First-principles data

A surface Si atom (bonded to 3 Si, and to Hf of the adsorbate; 0.1 Å above the adsorbate-free surface's top heavy atom) beside the adsorbed product of the step Si-H* + HfCl4 → Si-HfCl3* + HCl on H-terminated Si(111) (one H per top-layer Si atom) (adsorbed at a surface density of 0.87 × 10¹⁴ per cm²) was studied in HSE06 ΔSCF on r²SCAN+rVV10 geometries (remark: its lab check passed, but had no case like this; the product may have lower forms), where its BE(Si 2p3/2) relative to E_vac of the surface prior to adsorption (single-line experimental calibration) equals 103.86 eV and its Si 2p3/2 BE shift from the substrate signal equals -0.21 eV.
a C dangling bond (backed by three Si) with added F near the interface of nitrided SiO2 on the polar faces of 4H-SiC (1.0 Å into the 4H-SiC from interface 2, the C face, (000-1), of 4H-SiC against nitrided SiO2) was studied in HISS (remark: one site in one model; the site was built around H, so may be tight; a lower structure may be missing; not checked against measurements), where its defect passivation energy (products minus reactants) for a molecular F2 reservoir, with E_F midway between the VBM and CBM of 4H-SiC equals -2.92 eV and its passivation reaction energy (negative if exothermic) from HF, releasing 1/2 H2 (Fermi level at mid-gap of 4H-SiC) equals 0.12 eV.